crystal  symmetry  case  theory  remark  result
monoclinic HfZrO₄  #7  complex formed by a fluorine-on-oxygen substitution and a hafnium vacancy defect (FO–VHf), compositionally ordered alloy  PBE0  F_O–v_Hf can rearrange into a lower defect; v_Hf can rearrange into a lower defect  pairing energy (positive if bound) for F_{O}⁺¹ + v_{Hf}⁻⁴ → (F_{O}–v_{Hf})⁻³ 1.55 eV
zircon-type HfSiO₄  -  complex formed by a lanthanum-on-hafnium substitution and a lanthanum-on-hafnium substitution (LaHf–LaHf)  HSE06  -  pairing energy (positive if bound) for La_{Hf}⁰ + La_{Hf}⁺¹ → (La_{Hf}–La_{Hf})⁺¹ -0.03 eV; pairing energy (positive if bound) for La_{Hf}⁰ + La_{Hf}⁰ → (La_{Hf}–La_{Hf})⁰ 0.00 eV; pairing energy (positive if bound) for La_{Hf}⁻¹ + La_{Hf}⁰ → (La_{Hf}–La_{Hf})⁻¹ 0.03 eV; pairing energy (positive if bound) for La_{Hf}⁻¹ + La_{Hf}⁻¹ → (La_{Hf}–La_{Hf})⁻² -0.27 eV
β-Ga2O3  C2/m  C on O's site next to C on O's site  r2SCAN  -  pairing energy (positive if bound) for C_{O}⁰ + C_{O}⁺¹ → (C_{O}–C_{O})⁺¹ 3.32 eV; pairing energy (positive if bound) for C_{O}⁻¹ + C_{O}⁰ → (C_{O}–C_{O})⁻¹ 2.90 eV; pairing energy (positive if bound) for C_{O}⁻¹ + C_{O}⁻¹ → (C_{O}–C_{O})⁻² 2.81 eV
monoclinic HfO2  P21/c  Ti on Hf's site next to interstitial N  HSE06  Ti_Hf–N_i(-3) can rearrange into a lower defect; Ti_Hf–N_i can rearrange into a lower defect; N_i(-3) can rearrange into a lower defect; the host may rearrange around N_i(-3); N_i can rearrange into a lower defect  pairing energy (positive if bound) for Ti_{Hf}⁰ + Nᵢ⁻³ → (Ti_{Hf}–Nᵢ)⁻³ 0.72 eV
zinc-blende SiGe  F-43m  B on Si's site next to Sb on Si's site, an ordered alloy  HSE06  B_Si(-1) can rearrange into a lower defect  pairing energy (positive if bound) for p-type limit, E_F = E_v 0.36 eV; pairing energy (positive if bound) for E_F = E_v + E_g/2 0.36 eV; pairing energy (positive if bound) for n-type limit, E_F = E_c 0.36 eV; pairing energy (positive if bound) for neutral defects 1.46 eV
bixbyite In₂O₃  #206  complex formed by a silicon-on-indium substitution and an indium vacancy defect (SiIn–VIn)  HSE06  -  pairing energy (positive if bound) for n-type limit, E_F = E_c 1.71 eV; pairing energy (positive if bound) for neutral defects 1.89 eV
AlN  -  complex formed by a beryllium-on-aluminum substitution and a silicon-on-aluminum substitution (BeAl–SiAl)  PBE0  -  pairing energy (positive if bound) for Be_{Al}⁰ + Si_{Al}⁺¹ → (Be_{Al}–Si_{Al})⁺¹ 0.08 eV; pairing energy (positive if bound) for Be_{Al}⁻¹ + Si_{Al}⁺¹ → (Be_{Al}–Si_{Al})⁰ 0.63 eV
h-BN  P63/mmc  C on B's site next to N on B's site  HSE06  -  pairing energy (positive if bound) for E_F = E_v + E_g/2 -0.21 eV; pairing energy (positive if bound) for neutral defects 0.60 eV
alpha-Al2O3  R-3c  C on O's site next to C on O's site  PBE0  C_O–C_O(+4) may not be converged; the host may rearrange around C_O–C_O(+4); a level of C_O–C_O may be missing  pairing energy (positive if bound) for C_{O}⁺² + C_{O}⁺² → (C_{O}–C_{O})⁺⁴ 3.21 eV
AlAs  -  complex formed by an oxygen-on-arsenic substitution and an arsenic vacancy defect (OAs–VAs)  r2SCAN  the host may rearrange around O_As–v_As(+1); O_As–v_As can rearrange into a lower defect  pairing energy (positive if bound) for O_{As}⁺¹ + v_{As}⁰ → (O_{As}–v_{As})⁺¹ 0.92 eV
zinc-blende ZnS  #216  complex formed by a chlorine-on-sulfur substitution and a sulfur vacancy defect (ClS–VS)  HSE06  the host may rearrange around Cl_S–v_S(0)  pairing energy (positive if bound) for Cl_{S}⁺¹ + v_{S}⁻¹ → (Cl_{S}–v_{S})⁰ 0.74 eV
rutile SnO₂  #136  complex formed by a nitrogen-on-oxygen substitution and a zinc-on-tin substitution (NO–ZnSn)  PBE0  -  pairing energy (positive if bound) for N_{O}⁺² + Zn_{Sn}⁰ → (N_{O}–Zn_{Sn})⁺² 5.33 eV; pairing energy (positive if bound) for N_{O}⁰ + Zn_{Sn}⁰ → (N_{O}–Zn_{Sn})⁰ 2.24 eV; pairing energy (positive if bound) for N_{O}⁰ + Zn_{Sn}⁻² → (N_{O}–Zn_{Sn})⁻² 0.00 eV
monoclinic InGaZnO₄  #10  complex formed by a tin-on-indium substitution and a gallium vacancy defect (SnIn–VGa), compositionally ordered alloy  PBE0  v_Ga can rearrange into a lower defect  pairing energy (positive if bound) for Sn_{In}⁺¹ + v_{Ga}⁻³ → (Sn_{In}–v_{Ga})⁻² 1.04 eV
monoclinic ZrO₂  -  complex formed by a silicon-on-zirconium substitution and an oxygen interstitial (Si_{Zr}–Oᵢ)  r2SCAN  the host may rearrange around Si_Zr–O_i(+2)  pairing energy (positive if bound) for Si_{Zr}⁰ + Oᵢ⁺² → (Si_{Zr}–Oᵢ)⁺² 0.80 eV
zircon (ZrSiO₄)  -  complex formed by a nitrogen-on-oxygen substitution and a phosphorus-on-silicon substitution (NO–PSi)  PBE0  -  pairing energy (positive if bound) for N_{O}⁺¹ + P_{Si}⁺¹ → (N_{O}–P_{Si})⁺² -0.19 eV; pairing energy (positive if bound) for N_{O}⁰ + P_{Si}⁺¹ → (N_{O}–P_{Si})⁺¹ 0.21 eV; pairing energy (positive if bound) for N_{O}⁻¹ + P_{Si}⁺¹ → (N_{O}–P_{Si})⁰ 1.01 eV; pairing energy (positive if bound) for N_{O}⁻¹ + P_{Si}⁻¹ → (N_{O}–P_{Si})⁻² 0.19 eV
cubic CaF₂  #225  complex formed by a lanthanum-on-calcium substitution and an yttrium-on-calcium substitution (LaCa–YCa)  HSE06  -  pairing energy (positive if bound) for Fermi level at the host's own trapped hole's level -0.52 eV; pairing energy (positive if bound) for E_F = E_v + E_g/2 -0.52 eV
diamond cubic Si  Fd-3m  As on Si's site next to S on Si's site  HSE06  -  pairing energy (positive if bound) for As_{Si}⁺¹ + S_{Si}⁰ → (As_{Si}–S_{Si})⁺¹ 1.19 eV; pairing energy (positive if bound) for As_{Si}⁺¹ + S_{Si}⁰ + e⁻ → (As_{Si}–S_{Si})⁰ 1.28 eV
ZnO  -  complex formed by a zinc vacancy defect and interstitial hydrogen (v_{Zn}–Hᵢ)  PBE0  -  pairing energy (positive if bound) for v_{Zn}⁰ + Hᵢ⁺¹ → (v_{Zn}–Hᵢ)⁺¹ 1.76 eV; pairing energy (positive if bound) for v_{Zn}⁻¹ + Hᵢ⁺¹ → (v_{Zn}–Hᵢ)⁰ 2.27 eV; pairing energy (positive if bound) for v_{Zn}⁻² + Hᵢ⁺¹ → (v_{Zn}–Hᵢ)⁻¹ 2.72 eV
α-quartz GeO₂  -  complex formed by an aluminum-on-germanium substitution and an aluminum-on-germanium substitution (AlGe–AlGe)  r2SCAN  -  pairing energy (positive if bound) for Al_{Ge}⁻¹ + Al_{Ge}⁰ → (Al_{Ge}–Al_{Ge})⁻¹ 0.35 eV; pairing energy (positive if bound) for Al_{Ge}⁻¹ + Al_{Ge}⁻¹ → (Al_{Ge}–Al_{Ge})⁻² -1.03 eV
wurtzite GaN  P63mc  Zn on Ga's site next to interstitial H  HSE06  -  pairing energy (positive if bound) for p-type limit, E_F = E_v 0.96 eV; pairing energy (positive if bound) for E_F = E_v + E_g/2 1.30 eV; pairing energy (positive if bound) for n-type limit, E_F = E_c 0.57 eV; pairing energy (positive if bound) for neutral defects 4.16 eV
4H-SiC  -  complex formed by a boron-on-carbon substitution and a fluorine-on-carbon substitution (BC–FC)  HSE06  -  pairing energy (positive if bound) for p-type limit, E_F = E_v 0.90 eV; pairing energy (positive if bound) for E_F = E_v + E_g/2 0.90 eV; pairing energy (positive if bound) for n-type limit, E_F = E_c 0.50 eV; pairing energy (positive if bound) for neutral defects 3.17 eV
cubic Y₂O₃  #206  complex formed by an aluminum-on-yttrium substitution and a calcium-on-yttrium substitution (AlY–CaY)  r2SCAN  the host may rearrange around Al_Y–Ca_Y(+1)  pairing energy (positive if bound) for Al_{Y}⁺² + Ca_{Y}⁻¹ → (Al_{Y}–Ca_{Y})⁺¹ 0.77 eV
zinc-blende GaAs  F-43m  C on As's site next to Se on As's site  HSE06  -  pairing energy (positive if bound) for C_{As}⁻¹ + Se_{As}⁺¹ → (C_{As}–Se_{As})⁰ 0.32 eV
Ge  -  complex formed by substitutional aluminum and substitutional gallium (AlGe–GaGe)  HSE06  -  pairing energy (positive if bound) for E_F = E_v + E_g/2 -0.63 eV; pairing energy (positive if bound) for n-type limit, E_F = E_c -0.63 eV
MgO  -  complex formed by an aluminum-on-magnesium substitution and a titanium-on-magnesium substitution (AlMg–TiMg)  r2SCAN  -  pairing energy (positive if bound) for Al_{Mg}⁺¹ + Ti_{Mg}⁺² → (Al_{Mg}–Ti_{Mg})⁺³ -0.83 eV; pairing energy (positive if bound) for Al_{Mg}⁺¹ + Ti_{Mg}⁺¹ → (Al_{Mg}–Ti_{Mg})⁺² -0.40 eV; pairing energy (positive if bound) for Al_{Mg}⁺¹ + Ti_{Mg}⁰ → (Al_{Mg}–Ti_{Mg})⁺¹ 0.00 eV
alpha-quartz SiO2  P3221  N on O's site next to interstitial Cu  PBE0  the host may rearrange around N_O–Cu_i(-2); the host may rearrange around Cu_i(-1)  pairing energy (positive if bound) for N_{O}⁻¹ + Cuᵢ⁻¹ → (N_{O}–Cuᵢ)⁻² 0.40 eV
2H-MoS₂  -  complex formed by a nitrogen-on-sulfur substitution and a molybdenum vacancy defect (NS–VMo)  r2SCAN  the host may rearrange around N_S–v_Mo(-2); N_S–v_Mo can rearrange into a lower defect  pairing energy (positive if bound) for N_{S}⁻¹ + v_{Mo}⁻¹ → (N_{S}–v_{Mo})⁻² -0.07 eV
hexagonal La₂O₃  -  complex formed by a silicon-on-lanthanum substitution and a zirconium-on-lanthanum substitution (SiLa–ZrLa)  PBE0  the host may rearrange around Si_La–Zr_La(0)  pairing energy (positive if bound) for Si_{La}⁻¹ + Zr_{La}⁺¹ → (Si_{La}–Zr_{La})⁰ 0.72 eV
sinoite (Si₂N₂O)  -  complex formed by a boron-on-silicon substitution and a carbon-on-nitrogen substitution (BSi–CN)  r2SCAN  B_Si–C_N(+2) has rearranged away from the named sites; the host may rearrange around B_Si–C_N(+2); B_Si–C_N can rearrange into a lower defect  pairing energy (positive if bound) for B_{Si}⁺¹ + C_{N}⁺¹ → (B_{Si}–C_{N})⁺² 1.58 eV
beta-Si₃N₄  -  complex formed by a boron-on-silicon substitution and an oxygen-on-nitrogen substitution (BSi–ON)  PBE0  the host may rearrange around O_N(-1)  pairing energy (positive if bound) for B_{Si}⁻¹ + O_{N}⁻¹ → (B_{Si}–O_{N})⁻² -0.36 eV